r2SCAN+rVV10//rev-vdW-DF2 predicts that SiCl$_3$N(CH$_3$)$_2$* dissociation to SiCl$_2$N(CH$_3$)$_2$* and Cl* on Mo/Si-terminated t-MoSi$_2$(110) (remark: not checked against measurements) has a reaction energy (each species adsorbed separately) of -0.84 eV.

rev-vdW-DF2 predicts that N$_2$O(ads) → NO(ads) + N(ads) on Ir(111) at a CH$_2$CHCH$_2$ precoverage of 2.9 nm⁻² (periodic surface cell of 1.03 square nanometres) (remark: not checked against measurements) has a reaction energy (each species adsorbed separately) of -1.15 eV.